Computed values

Be4PbSSe4 (space group #119)
functional: PBEsol
remark: doubtful
conduction-band effective mass: 0.81 m0

ScZr4Tl (space group Cmmm)
functional: N12
formation enthalpy: -0.08 eV atom⁻¹

AgMg2Pt (space group #123)
functional: HSE06
theoretical VBM–CBM gap: 0.00 eV

Au2MgPd3 (space group #164)
functional: HSEsol
density of electronic states g(E) within roughly 0.2 eV on either side of the Fermi level: 0.167 states/eV per atom

AsB2Ga2N2Sb (space group #8)
functional: MS0
density of electronic states g(E) within roughly 0.2 eV on either side of the Fermi level: 0.068 states/eV per atom

Y2SiTe (space group I41/amd)
functional: WC
density of electronic states g(E) within roughly 0.2 eV on either side of the Fermi level: 0.196 states/eV per atom

Al3AsPSb (space group #21), -1% uniaxial strain parallel to [010]
functional: B3PW91
theoretical VBM–CBM gap: 2.00 eV

K2NbO6Ta (space group #44)
functional: HSE06
volume: 12.8 A^3/atom

Mg3O2S2Zn (space group #25)
functional: SevenNet-0 (machine-learned potential)
volume: 14.4 A^3/atom

Ti3PbB (space group Pm-3m)
functional: PBEsol
bulk elastic modulus: 133 GPa

TaTi3 (space group #139), in the unit cell of TaAl3
functional: LDA
theoretical VBM–CBM gap: 0.00 eV
measured: unstrained TaTi3 (phase not stated): band gap = 0 eV (a metal, no gap)

Na2SrPbI6 (space group R3)
functional: r2SCAN
hole effective mass mh* harmonically averaged over directions: 1.781 m0

Cu8NbTaTi2 (space group #12), +2% biaxial strain in (010), no Poisson relaxation
functional: r2SCAN+SOC
density of electronic states g(E) within roughly 0.4 eV on either side of the Fermi level: 0.436 states/eV per atom

Si4Ta4TiZr3 (space group #12)
functional: r2SCAN
crystal density: 9.389 g/cm^3
mean nearest-neighbour distance: 2.611 Å
lattice constant a: 5.296 Å
unit-cell edge length b: 14.63 Å
c: 5.289 Å
angle β between the conventional lattice vectors a and c: 91.87 °

zinc blende gallium nitride (space group #216), +1.5% uniaxial strain parallel to [111]
functional: LDA
strain energy Es: 2.820 meV/atom
longitudinal stress in uniaxial tension (+) or compression (−): 5.415 GPa

Co2LaZr (space group #123)
functional: PBEsol
volume: 17.6 A^3/atom